Simulation summary

## WSTe, neutral Te-on-W antisite (12-fold site) in a sheet, 36-atom cell
HSE06 hybrid DFT results
remark: doubtful: the result may have an error that comes from the set-up or the analysis
mean outward displacement of first-shell atoms from the defect site: 0.228 Å

## ordered Cd2Sn2.5Ge0.5O8 (P-1), neutral oxygen vacancy (V_O) (site 5 of 8), simulation box of 26 atoms
HSE06 hybrid DFT results
mean outward displacement of first-shell atoms from the defect site: -0.113 Å
largest displacement of a host atom: 0.785 Å